{"formula": "Mn9Au2Al5", "sg": "P4mm, no. 99", "xc": "r²SCAN", "magnetic moment per atom [Bohr magnetons per atom]": 0.61}
{"formula": "Li2Sc6Sb3Te6", "sg": "C2/m, no. 12", "xc": "r²SCAN", "magnetic moment per atom [Bohr magnetons per atom]": 0.00}
{"formula": "Sc4Bi2O", "sg": "I4/mmm", "xc": "r2SCAN+rVV10", "magnetic moment per atom [Bohr magnetons per atom]": 0.00}
{"formula": "MoSi62Sb", "sg": "R3m", "xc": "r²SCAN", "remark": "the magnetic order is undecided", "magnetic moment per atom [Bohr magnetons per atom]": 0.02}
{"formula": "Cu3Cd2Ga", "sg": "R-3m, no. 166", "xc": "r²SCAN", "magnetic moment per atom [Bohr magnetons per atom]": 0.00}
{"formula": "Sc2CoNi2Si", "sg": "Cmcm, no. 63", "xc": "r²SCAN", "magnetic moment per atom [Bohr magnetons per atom]": 0.00}
{"formula": "B2O3", "sg": "Cmcm", "xc": "r²SCAN", "magnetic moment per atom [Bohr magnetons per atom]": 0.00}
{"formula": "Ta41Sb8Se8", "sg": "C2", "xc": "r²SCAN", "magnetic moment per atom [Bohr magnetons per atom]": 0.00}
{"formula": "CdAl2SiP4", "sg": "Cmc21", "xc": "r²SCAN", "magnetic moment per atom [Bohr magnetons per atom]": 0.00}
{"formula": "AgCuAl2O4", "sg": "R-3m, no. 166", "xc": "r2SCAN+rVV10", "magnetic moment per atom [Bohr magnetons per atom]": 0.00}
{"formula": "Sc18Sn4N17", "sg": "P4/mmm", "xc": "r2SCAN+rVV10", "magnetic moment per atom [Bohr magnetons per atom]": 0.00}
{"formula": "LaTaO4", "sg": "C2/c, no. 15", "xc": "HSEsol", "magnetic moment per atom [Bohr magnetons per atom]": 0.00}